Simulation summary

Calculations on the band of the Si-N stretch of NH2 bonded to Si (mixed with the motion of the slab's own bonds; 3 modes per cell) at the reacting site before the step N-H* + Hf(NEtMe)4 → N-Hf(NEtMe)3* + HNEtMe on (101) facet of SiO₂ (α-cristobalite) terminated by NH₂ at an areal density of 4.9 nm⁻² (1.6 nm² cell) with PBEsol (remark: not checked against measurements; one of several forms of this termination; rough, from few k-points) yield an infrared intensity (per cell, summed over both in-plane directions) of 75 km/mol.